Computed values

compound & symmetry & system & method & remark & result \\
\hline
InAl₇As₇Sb & Cm, monoclinic & neutral arsenic vacancy defect (site 7 of 7), 48-atom cell & r²SCAN & - & calculated maximum bandgap in the neighbourhood of the Fermi energy 0.562 eV; calculated E_gap (HOMO-LUMO) 0.000 eV \\
Pt5Au & P4/mmm & - & r²SCAN & - & lattice parameter a 2.810 angstrom; lattice parameter c 11.89 angstrom \\
Hg₄ZnCd₅S₆Te₄ & Cm, monoclinic & - & GGA-PBEsol & - & atomic volume 27.9 Å3/atom \\
SnGe₃S₂Te₂ & Pm, monoclinic & substitutional phosphorus on the sulfur site (5-fold site), 1 in 8 & LDA & - & calculated E_gap (HOMO-LUMO) 0.000 eV \\
In2Al2P3As & P3m1 & neutral In vacancy (site 2 of 2), 32-atom cell, from the pure elements & GGA-PBEsol & doubtful & defect formation energy 3.82 eV \\
MgHgZnTe₃ & Cm, monoclinic & - & DD-RSH-CAM & - & calculated maximum bandgap in the neighbourhood of the Fermi energy 1.900 eV; calculated E_gap (HOMO-LUMO) 1.900 eV \\
In₈Te₃Se₄S & P3m1, trigonal & - & HISS+SOC & - & calculated maximum bandgap in the neighbourhood of the Fermi energy 0.909 eV; calculated E_gap (HOMO-LUMO) 0.909 eV \\
CdSb₂ & P3̄m1, trigonal & - & HSE & - & DOS near EF (about ±0.2 eV) 0.345 states/eV per atom \\
Ti5TaAl6 & Cmmm & neutral Al-on-Ti antisite (next to 8 Al, 1 Ta and 3 Ti), 36-atom cell & r²SCAN & - & average outward displacement of the defect's nearest neighbors -0.013 angstrom; maximum change in position of a host atom 0.076 angstrom \\
Pb₃GeO₈ & P2, monoclinic & - & MACE-MPA-0 (machine-learned potential) & - & atomic volume 13.1 Å3/atom \\
HfTi₂NbN₄ & P4mm, tetragonal & - & HSE & - & DOS near EF (about ±0.4 eV) 0.313 states/eV per atom \\
(100)-oriented Y₂RhAl₄Ge₂ surface & I4/mmm, tetragonal & 6.2 Å film & r²SCAN & - & average nearest-neighbor distance ⟨dNN⟩ 2.636 angstrom; extent of the slab's atomic coordinates along the surface normal 4.332 angstrom; shortest interatomic contact 2.417 angstrom \\
In₂GaSb₃ & P2₁, monoclinic & substitutional cadmium on the gallium site, 1 in 4 & LDA & - & calculated E_gap (HOMO-LUMO) 0.000 eV \\
In2Al5AsSb6 & Imm2 & neutral In-on-Al antisite (site 2 of 5), 28-atom cell, from the pure elements & LDA & doubtful: it includes the strain energy of another functional's geometry & defect formation energy 0.07 eV \\
CrMnAl & I4mm & (100) surface, 5.7 Å film & r²SCAN & doubtful: the cell's symmetry or starting geometry may have kept it from a lower structure & work function φ 4.45 eV \\
OsGa₂ & Fddd, orthorhombic & substitutional cadmium on the gallium site, 1 in 24 & rMS-RPBEl & doubtful: it includes the strain energy of another functional's geometry & substitution energy 2.09 eV \\
(100)-oriented Ga₃Al₂P₅ surface & C2, monoclinic & 8.6 Å film & GGA-PBEsol & - & E_vac − E_CBM 4.05 eV \\
(100)-oriented AgCu₆ surface & Immm, orthorhombic & 6.6 Å film & LDA (VWN) & doubtful: it includes the strain energy of another functional's geometry & surface formation energy 1.89 J/m^2 \\
ScRh3B2 & P6/mmm & neutral Sc vacancy, 36-atom cell & LDA & - & DOS near EF (about ±0.4 eV) 0.424 states/eV per atom \\
NaZr₂VF₁₁ & C2/m, monoclinic & substitutional sulfur on the fluorine site (site 4 of 5), 1 in 22 & r²SCAN & - & substitution energy 4.26 eV \\
AuCu2Zn & Pmm2 & (110) surface, 8.7 Å film & HSE12s & doubtful & DOS near EF (about ±0.2 eV) 0.267 states/eV per atom \\
Ga₂Te₅ & C2/m, monoclinic & 2D sheet, 1 layer & r2SCAN+D3(BJ) & - & ΔEf -0.19 eV per atom \\
YFe2BSi & I4mm & - & r²SCAN & - & atomic volume 13.4 Å3/atom \\
BaPtO₃ & P6₃mc, hexagonal & - & evGW0@r2SCAN & - & calculated electronic band gap 4.19 eV \\
pyrochlore In₂Ge₂O₇ & - & substitutional gallium on the germanium site, 1 in 8 & r²SCAN & - & lattice parameter a 9.761 angstrom; mean distance between the dopant and its 6 nearest neighbours 1.961 angstrom; relative change in volume per atom 0.692 % \\
ScAuZnIn & F-43m & - & PET-OMat-S (machine-learned potential) & - & lowest Γ-point phonon frequency excluding acoustic modes (imaginary reported as negative) 92.50 cm^-1 \\
(010)-oriented SrCuCo₂F₈ surface & Cmmm, orthorhombic & 7.2 Å film & r²SCAN & - & maximum atom-resolved spin moment 2.748 Bohr magnetons \\
(010)-oriented In₄GaTe₃Se₂ surface & R3m, rhombohedral & 4.2 Å film & GGA-PBEsol & - & work function φ 4.65 eV \\
(112̄0)-oriented AgBr₃ surface & R3̄m, rhombohedral & 6.3 Å film & GGA-PBEsol & - & E_vac − E_CBM 5.50 eV \\
Hf₃Ge₂ & P4/mbm, tetragonal & substitutional bismuth on the hafnium site (4-fold site), 1 in 18 & rev-vdW-DF2 & doubtful: it includes the strain energy of another functional's geometry & substitution energy 2.85 eV \\
(101̄1)-oriented Ni surface & R3̄m, rhombohedral & 10.5 Å film & BEEF-vdW & - & magnetic moment per atom 0.65 μ_B/atom \\
(101̄0)-oriented Ti₆MnP₂ surface & P6̄2m, hexagonal & 11.7 Å film & PET-OMat-S (machine-learned potential) & - & surface formation energy 1.65 J/m^2 \\